formula	case	theory	remark	site-projected s spin magnetisation (PAW sphere) [electrons]	p-projected spin density integrated over the atomic PAW sphere [electrons]
amorphous InGaZnO4 of low density (5.53 g/cm³)	O atom (neighbours Zn at 1.89 Å (which has 4 O), In at 2.08 Å (6 O), In at 2.10 Å (5 O); 2.71 Å from the defect) at an O vacancy with one H 2.1 Å away (charge 0; as H on metal; the missing O was bonded to 2 In and 1 Zn; the metals nearest to the vacant site are In at 2.1 Å, In at 2.1 Å, Zn at 2.4 Å, Zn at 3.6 Å and Zn at 3.6 Å)	LAK on r2SCAN geometries	a learned potential made the glass; the structure isn't a minimum in HSE06; it may ionize in a larger cell; this form is never the stable one in HSE06	0.004	0.037